{"formula": "Au5Cu3Sn8", "sg": "P3m1, #156", "case": "substitutional lead on the tin site (site 6 of 8), on 1 of 24 sublattice sites", "xc": "GGA-PBEsol", "substitutional energy [eV]": 0.40}
{"formula": "Hf6FeIn2", "sg": "P-62m, #189", "case": "substitutional lead on the indium site, on 1 of 6 sublattice sites", "xc": "PET-OMat-S (machine-learned potential)", "substitutional energy [eV]": 0.16}
{"formula": "Sc4RhPd2In", "sg": "R-3m", "case": "Li substituting for Pd, 1 in 8", "xc": "r²SCAN", "substitutional energy [eV]": 1.52}
{"formula": "Ba2Bi2O7", "sg": "Imma, #74", "case": "substitutional strontium on the barium site (site 2 of 2), on 1 of 8 sublattice sites", "xc": "r²SCAN", "substitutional energy [eV]": -0.06}
{"formula": "SnHgS2", "sg": "P-3m1, #164", "case": "substitutional germanium on the tin site, on 1 of 9 sublattice sites", "xc": "GGA-PBEsol", "substitutional energy [eV]": 0.57}
{"formula": "La2Cu2O5", "sg": "Pbam, #55", "case": "substitutional yttrium on the lanthanum site, on 1 of 8 sublattice sites", "xc": "MACE-MPA-0 (machine-learned potential)", "substitutional energy [eV]": 0.11}
{"formula": "InSn3", "sg": "I4/mmm, #139", "case": "substitutional germanium on the indium site, on 1 of 8 sublattice sites", "xc": "GGA-PBEsol", "substitutional energy [eV]": 0.34}
{"formula": "C11b Ti2Pd", "case": "substitutional manganese on the palladium site, on 1 of 9 sublattice sites", "xc": "r²SCAN+rVV10", "remark": "doubtful", "substitutional energy [eV]": 1.42}
{"formula": "Cd3HgS2Se2", "sg": "R3m, #160", "case": "substitutional gallium on the mercury site, on 1 of 4 sublattice sites", "xc": "HSE", "remark": "doubtful", "substitutional energy [eV]": -0.33}
{"formula": "TiMo3C2N2", "sg": "P3m1, #156", "case": "substitutional phosphorus on the carbon site (next to 3 Mo and 3 Ti), on 1 of 8 sublattice sites", "xc": "r²SCAN", "substitutional energy [eV]": 0.22}
{"formula": "Y2IrRh", "sg": "P4/mmm", "case": "Au substituting for Rh, 1 in 8", "xc": "LDA", "remark": "doubtful: it includes the strain energy of another functional's geometry", "substitutional energy [eV]": -0.09}
{"formula": "Pb4SSe2Te", "sg": "P2/m, #10", "case": "substitutional antimony on the tellurium site, on 1 of 4 sublattice sites", "xc": "BEEF-vdW", "remark": "doubtful: it includes the strain energy of another functional's geometry", "substitutional energy [eV]": 1.48}
{"formula": "Al5S8", "sg": "F-43m", "case": "C substituting for S (3-fold site), 1 in 32", "xc": "mBEEF", "remark": "doubtful: it includes the strain energy of another functional's geometry", "substitutional energy [eV]": -0.28}
{"formula": "HfVS4", "sg": "P-3m1", "case": "Sb substituting for Hf, 1 in 6", "xc": "PET-OMat-S (machine-learned potential)", "remark": "doubtful: it includes the strain energy of another functional's geometry", "substitutional energy [eV]": 4.92}
{"formula": "Ag8Sn", "sg": "I4/mmm, #139", "case": "substitutional lead on the silver site (next to 10 Ag and 2 Sn), on 1 of 24 sublattice sites", "xc": "r²SCAN+SOC", "remark": "doubtful: it includes the strain energy of another functional's geometry", "substitutional energy [eV]": 0.70}
{"formula": "ScSnTe", "sg": "P4/nmm, #129", "case": "substitutional indium on the scandium site, on 1 of 8 sublattice sites", "xc": "mBEEF", "remark": "doubtful: it includes the strain energy of another functional's geometry", "substitutional energy [eV]": 3.12}